Computed values

Task: estimate the PET-OMat-S (machine-learned potential) result for Pd2Au8InSn [P-1].
Answer: isotropic aggregate VS 1.083 km s⁻¹ and Debye temperature from elastic constants 139.4 K

Q: What does GGA-PBEsol give for a Pd_Ir center (site 1 of 3) in Ru₅Ir₃AgCu [No. 156] (doped with 11.1% palladium)?
A: The density of states within about 0.4 eV of the Fermi energy is 1.046 states/eV per atom, the electron spin polarization in an energy window around EF is 0.46 % and the largest atomic spin magnetic moment is 0.376 μB.

Q: What does HSE give for Fe₂Rh₈Zn₂SnPb₃ [No. 139] (remark: doubtful: it includes the strain energy of another functional's geometry)?
A: The FeRh₄ZnPb₂–FeRh₄ZnSn₂ mixing energy (P4/mmm endmembers as reference) is 4.134 meV/atom.

Q: What does r2SCAN+rVV10 give for the (0001) surface of Ti₄Ir₂Co [No. 166] (13.8 Å thick film)?
A: The work function is 3.12 eV.

Task: estimate the HSE result for the (010) surface of RhCu₅ [No. 12] (7.3 Å thick film) (remark: doubtful: it includes the strain energy of another functional's geometry).
Answer: surface energy per unit area 1.58 J/m2

Task: estimate the MS-PBEl result for the (112̄0) surface of BaAgZn₂ [No. 166] (9.0 Å thick film) (remark: doubtful: it includes the strain energy of another functional's geometry).
Answer: surface energy per unit area 0.62 J/m2

Q: What does r²SCAN give for the (001) surface of Pt₈Ni [No. 139] (5.8 Å thick film)?
A: The total magnetic moment per atom is 0.30 μB per atom.

Task: estimate the OFR2 result for a neutral Si_Ge center (4-fold site) in GeSiC₃ [No. 8] (30-site supercell, all Δμ = 0 relative to the elemental phases) (remark: doubtful: it includes the strain energy of another functional's geometry).
Answer: E_f -0.84 eV

Q: What does HISS+SOC give for the (010) surface of MgSbSe2I [C2/m] (4.0 Å film)?
A: The E_vac − E_VBM is 6.73 eV.

Task: estimate the HSE result for Pr₂Ag₂O₅ [No. 12].
Answer: calculated bandgap energy 0.00 eV

Q: What does GGA-PBEsol give for ordered Sn₀.₇₅Si₀.₂₅O₂ [No. 71]?
A: The effective mass of electrons is 0.22 m0.

Task: estimate the r²SCAN result for InTiO₂ [No. 12].
Answer: a 5.731 angstrom, lattice constant b 3.308 angstrom, lattice parameter c 6.332 angstrom, theoretical density 5.648 g/cm^3, average nearest-neighbor distance 2.013 angstrom and avg. distance from Ti to its 2 NNs 1.955 angstrom

Q: What does GGA-PBEsol give for Sr₂Ag₂ZrS₅ [No. 12]?
A: The formation energy from the elements is -1.37 eV/atom.

Q: What does r²SCAN give for the (100) surface of HfTi₂O [No. 65] (9.2 Å thick film)?
A: The average nearest-neighbor distance is 2.124 angstrom, the distance between the top and bottom atomic planes of the slab is 7.237 angstrom and the separation of the closest pair of atoms is 2.060 angstrom.

Q: What does BEEF-vdW give for a neutral B vacancy in Ba2CaPt7B2 [C2/m] (36-atom cell, from the pure elements) (remark: doubtful: it includes the strain energy of another functional's geometry)?
A: The E_f is 0.82 eV.

Q: What does HISS give for the (100) surface of K₂PtH₄ [No. 136] (11.1 Å thick film)?
A: The calculated lowest direct band-gap energy E_dir is 4.551 eV.